DFT results

RbTlBi<sub>2</sub>O<sub>4</sub> (No. 5) by r2SCAN meta-GGA => volume 21.6 Å3/atom